Calculated properties

Within r2SCAN+D4, WMo2B3 (space group Cmcm, #63) is found to have a crystallographic density Dx of 11.04 g/cm^3, a decomposition energy ΔEd (compound minus competing phases) of 10 meV/atom and a density of states at the Fermi level of 0.42 per eV per atom.
La13Bi11O24Se12 (space group Amm2, #38) was studied in HSE, where its calculated Eg (with SOC) equals 2.53 eV, its crystallographic density Dx equals 7.74 g/cm^3 and its decomposition energy ΔEd (compound minus competing phases) equals 2 meV/atom.
uvarovite garnet Ca3Cr2Si3O12 was studied in r2SCAN+U, where its bulk elastic modulus equals 161 GPa. As measured, it has a bulk modulus of 162 GPa (uvarovite, powder, isothermal, static compression).
Within Boltzmann equation in PET-MAD, on a structure that the potential relaxed and DFT didn't, PbMg2O4 (space group P4122, #91) (temperature: 300) is found to have a directionally averaged lattice contribution to the thermal conductivity at 300 K (MLFF + BTE) of 10.54 W m⁻¹ K⁻¹, a highest principal lattice thermal conductivity at 300 K from the Peierls–Boltzmann equation with a machine-learned force field of 11.77 W m⁻¹ K⁻¹, a Boltzmann-transport lattice thermal conductivity κl along the poorest-conducting direction at 300 K from a machine-learned force field of 9.93 W m⁻¹ K⁻¹, a lattice thermal conductivity anisotropy ratio κ_max/κ_min at 300 K (BTE, machine-learned potential) of 1.19, an average isotopically pure lattice thermal conductivity at 300 K (BTE, machine-learning potential) of 10.61 W m⁻¹ K⁻¹ and a MLIP-predicted mean relative line width of the phonon modes at 300 K from the Peierls-Boltzmann equation of 1.12 %.
Within GGA-PBEsol, the (111) surface of Ti2RuRh (space group Fm-3m) is found to have a vacuum work function of 3.92 eV.
Within HSE, W2SiS6 (space group P-3m1, #164) is found to have a calculated minimum direct energy gap of 2.14 eV.
Within r²SCAN, a (0001)-oriented surface of ordered GeSe0.5S0.5 (space group R3m, #160) is found to have a surface energy σ of 0.05 J/m2.
α-PbO2-type GeO2 (space group Pbcn) (temperature: 300, bands: hse06, carriers: electrons, doping: 19) was studied in AMSET (r2SCAN's bands fitted to HSE06's, without spin-orbit coupling), where its Seebeck coefficient calculated with AMSET at 300 K and an electron concentration of 10¹⁹ cm⁻³ equals -109 μV K⁻¹, its n-type PF_max at 300 K calculated with AMSET equals 4.5 μW/(cm K²), its maximum n-type power factor along the best axis at 300 K (AMSET) equals 4.7 μW/(cm K²), its n-type power factor anisotropy at 300 K (AMSET, best-axis peak over worst-axis value at the same doping) equals 1.1 and its maximum n-type thermoelectric figure of merit at 300 K for an assumed κL equals 0.13.
Within Boltzmann equation in PET-MAD, on a structure that the potential relaxed and DFT didn't, AgHgGaSe3 (space group C2221) (temperature: 300) is found to have a MLIP-BTE mean free path Λ50 at 50% thermal conductivity accumulation at 300 K of 15.1 nm.
Within r2SCAN, from the elastic constants, BeSiN2 (space group P-4m2, #115) is found to have a longitudinal elastic wave velocity of the polycrystalline aggregate of 12.44 km/s, a shear-wave speed in the polycrystal of 7.71 km/s and an elastic Debye temperature of 1236 K.
BaZn(BO3)F (space group P-6, #174) was studied in DD-r2SCANH with spin-orbit coupling, where its energy by which the lowest direct gap exceeds the band gap with the DD-r2SCANH functional equals 0.65 eV.
GeSe (space group P21/m, #11) was studied in optB86b-vdW, where its formation enthalpy equals -0.24 eV per atom. As measured, GeSe (Pnma) has a formation enthalpy of -50.3 kJ/mol (298.15 K, fluorine combustion calorimetry).
PdAlGe (space group F-43m, #216) was studied in r²SCAN, where its calculated E_gap equals 0.00 eV.
Li4MgZr15N20 (space group I4/m, #87) was studied in r²SCAN, where its V/N equals 11.6 A^3/atom.
Within phonons alone in r2SCAN, at 300 K, ScMg4Hf3Ir8 (space group Pm-3m, #221) is found to have a r2SCAN electron mean free path at 300 K of 34.5 nm.
CdAu2SnS4 (space group P-42c, #112) was studied in r²SCAN, where its formation enthalpy equals -0.39 eV per atom.
Within HSE, Th10Sn3O26 (space group P2/c, #13) is found to have a formation enthalpy of -3.47 eV per atom.
Within DD-r2SCANH with spin-orbit coupling, ordered In0.75Ga0.25S (space group Pm, #6) is found to have an energy by which the lowest direct gap exceeds the band gap with the DD-r2SCANH functional of 0.43 eV.
BaNiC2 (space group P41) (temperature: 600, bands: hse06, carriers: holes, doping: 19) was studied in phonons at Γ and the response to a field (r2SCAN+rVV10), where its zero-frequency dielectric constant ε(0) given to AMSET equals 15.7 and its effective POP energy equals 25 meV.
Within r²SCAN, KBaMn3GaAs4 (space group P2, #3) is found to have a crystallographic density Dx of 5.00 g/cm^3 and an atomization energy per atom of 3.46 eV per atom.
Zr2Mo2SiC3 (space group P63/mmc, #194) was studied in GGA-PBEsol, where its total magnetic moment per atom equals 0.00 μ_B/atom.
Within r2SCAN+U, GaVO3 (space group P-1, #2) is found to have a crystallographic density Dx of 5.15 g/cm^3 and a decomposition energy ΔEd (compound minus competing phases) of 5 meV/atom.
Co3Sn2Ge (space group P6/mmm) was studied in r²SCAN, where its modulus of rigidity (G) equals 62 GPa and its E equals 158 GPa.
Be2Si3CN4 (space group P-4m2) was studied in MPB, on r2SCAN with the gap of HSE06, where its short-wavelength limit of anomalous group-velocity dispersion in a waveguide equals 490 nm.